## CdFeTi(PO4)3 (R3c)
r²SCAN+U results
Ti NQCC (absolute value): 0.715 MHz
highest NQR transition frequency for Ti: 0.153 MHz
electric field gradient V_zz at P: 1.78 ×10²¹ V/m²
(V_xx − V_yy)/V_zz at the P site: 0.84

## La₂MnRh₃Sb₄ (P-4m2, tetragonal)
r2SCAN meta-GGA results
Mn NQCC (absolute value): 1.64 MHz
highest NQR transition frequency for Mn: 0.493 MHz